1. ScTiAl6 (space group P4/mmm), neutral Al-on-Ti antisite, 64-atom cell, from the pure elements: PBEsol formation energy E_f 1.87 eV
2. ordered In0.25Ga0.75P0.5As0.5 (space group P3m1), neutral As vacancy (next to 4 Ga), 32-site supercell, all Δμ = 0 relative to the elemental phases: HSE06 (remark: doubtful: it includes the strain energy of another functional's geometry) formation energy E_f 3.59 eV
3. In2AlPAs2 (space group P-3m1), neutral In on the Al site, 24-site supercell, all Δμ = 0 relative to the elemental phases: r2SCAN formation energy E_f 0.34 eV
4. ordered Ga0.375Al0.625As (space group Pm), neutral As vacancy (site 5 of 8), 64-site supercell, all Δμ = 0 relative to the elemental phases: MACE-MPA-0 (machine-learned potential) formation energy E_f 3.15 eV
5. Y3Sc2In3N8 (space group Cm), neutral N vacancy (site 4 of 8), 32-site supercell, all Δμ = 0 relative to the elemental phases: HSE06 (remark: doubtful: it includes the strain energy of another functional's geometry) formation energy E_f 2.69 eV
6. Ag5Al (space group Cmmm), neutral Ag vacancy (site 2 of 3), 36-atom cell, Ag-rich: r2SCAN formation energy E_f 0.78 eV
7. Al6PAs3Sb2 (space group P3m1), neutral Al vacancy (site 5 of 6), 48-site supercell, all Δμ = 0 relative to the elemental phases: r2SCAN (remark: doubtful) formation energy E_f 3.49 eV
8. Ga5AlAs3Sb3 (space group Pm), neutral Al on the Ga site (site 5 of 5), 24-site supercell, all Δμ = 0 relative to the elemental phases: PBEsol (remark: doubtful) formation energy E_f -0.11 eV
9. BaCu2O3 (space group Cmmm), neutral interstitial Cu, 36-site supercell, all Δμ = 0 relative to the elemental phases: PBEsol formation energy E_f 0.82 eV
10. Ba5Sr4 (space group I4/mmm), neutral Sr vacancy, 27-atom cell, Ba-rich: HSE06 (remark: doubtful: it includes the strain energy of another functional's geometry) formation energy E_f 0.83 eV
11. Zr3Ge2SiN8 (space group Imm2), neutral interstitial Si, 28-site supercell, all Δμ = 0 relative to the elemental phases: HSE06 (remark: doubtful: it includes the strain energy of another functional's geometry) formation energy E_f -1.08 eV
12. KB2SbO6 (space group R-3), neutral O interstitial, 40-atom cell, from the pure elements: PBEsol formation energy E_f 1.63 eV
13. MnAgZn (space group P4/nmm), neutral C interstitial defect, 24-site supercell, all Δμ = 0 relative to the elemental phases: PBEsol (remark: doubtful: the cells may be in different spin or electronic states, so their differences needn't come from the stated change) formation energy E_f 0.62 eV
14. BiSbTe (space group Pnma), neutral Sb vacancy, 24-site supercell, all Δμ = 0 relative to the elemental phases: r2SCAN formation energy E_f 1.25 eV
15. Hf5ZrN5 (space group C2/m), neutral Hf vacancy (site 3 of 3), 33-atom cell, from the pure elements: r2SCAN+SOC (remark: doubtful: it includes the strain energy of another functional's geometry) formation energy E_f 2.70 eV
16. LaTiAlGe2 (space group I-4m2), neutral Al on the La site, 25-site supercell, all Δμ = 0 relative to the elemental phases: rVV10 (remark: doubtful: it includes the strain energy of another functional's geometry) formation energy E_f 3.29 eV
17. double perovskite Ca2MnWO6, neutral interstitial O, 40-site supercell, all Δμ = 0 relative to the elemental phases: HSE06 (remark: not the ground state; doubtful: it includes the strain energy of another functional's geometry) formation energy E_f 1.32 eV
18. Sr5Ag2In (space group Fmmm), neutral In vacancy, 32-site supercell, all Δμ = 0 relative to the elemental phases: MS-PBEl (remark: doubtful: it includes the strain energy of another functional's geometry) formation energy E_f 1.55 eV
19. LaAu7Zn5 (space group C2), neutral Au vacancy (next to 6 Au, 2 La and 4 Zn), 26-atom cell, from the pure elements: HSE06 (remark: doubtful: it includes the strain energy of another functional's geometry) formation energy E_f 0.86 eV
20. LuAg4 (space group C2/m), neutral Lu on the Ag site, Ag-rich environment, 30 atoms per supercell: HSE06 (remark: doubtful: it includes the strain energy of another functional's geometry) formation energy E_f 1.89 eV
21. Cd5HgSSe5 (space group R3), neutral H interstitial defect, 24-site supercell, all Δμ = 0 relative to the elemental phases: SevenNet-0 (machine-learned potential) formation energy E_f 0.50 eV
22. MgCd4HgS6 (space group Cm), neutral S vacancy (site 6 of 6), 36-atom cell, from the pure elements: mBEEF (remark: doubtful: it includes the strain energy of another functional's geometry) formation energy E_f 2.86 eV
23. Hf8C3N3S2 (space group P-3m1), neutral C on the S site, 48-site supercell, all Δμ = 0 relative to the elemental phases: PET-OMAD-S (machine-learned potential) formation energy E_f 2.31 eV
24. PtBiSb (space group P213), neutral Bi on the Pt site, 24-site supercell, all Δμ = 0 relative to the elemental phases: PET-MAD-S 1.6 (machine-learned potential) formation energy E_f 2.71 eV
25. YZrSe3 (space group P-1), neutral Y vacancy, 30-site supercell, all Δμ = 0 relative to the elemental phases: HSE06 (remark: doubtful: it includes the strain energy of another functional's geometry) formation energy E_f 3.11 eV
26. ordered NaNbSe1.5S0.5 (space group P3m1), neutral S vacancy, 32-site supercell, all Δμ = 0 relative to the elemental phases: SevenNet-l3i5 (machine-learned potential) formation energy E_f 3.70 eV
27. CdSn2S3 (space group Imm2), neutral interstitial Cd, 30-site supercell, all Δμ = 0 relative to the elemental phases: MACE-MPA-0 (machine-learned potential) (remark: doubtful: it includes the strain energy of another functional's geometry) formation energy E_f 1.43 eV
28. Sn2Ge4SeTe5 (space group P1), neutral Te vacancy (site 3 of 5), 24-site supercell, all Δμ = 0 relative to the elemental phases: WC (remark: doubtful: it includes the strain energy of another functional's geometry) formation energy E_f 1.86 eV
29. Rh7Ga (space group Fm-3m), neutral Rh vacancy (next to 12 Rh), Ga-rich environment, 32 atoms per supercell: r2SCAN formation energy E_f 1.99 eV
30. ZnZr (space group Pm-3m), neutral O interstitial defect, Zr-rich environment, 32 atoms per supercell: r2SCAN formation energy E_f -3.88 eV
31. ordered In0.75Ga0.25As0.75Sb0.25 (space group Amm2), neutral In vacancy (next to 4 As), 32-site supercell, all Δμ = 0 relative to the elemental phases: MACE-MPA-0 (machine-learned potential) formation energy E_f 1.74 eV
32. Ti3CoS6 (space group R-3), neutral S vacancy, 30-site supercell, all Δμ = 0 relative to the elemental phases: MACE-MPA-0 (machine-learned potential) formation energy E_f 2.42 eV